{"formula": "triclinic Mg2CdHgTe2Se2", "sg": "P1, no. 1", "xc": "B3PW91", "remark": "doubtful: it includes the strain energy of another functional's geometry", "energy of mixing from Mg2CdHgTe4 and Mg2CdHgSe4 in the I-4 structure [meV/atom]": 7.690}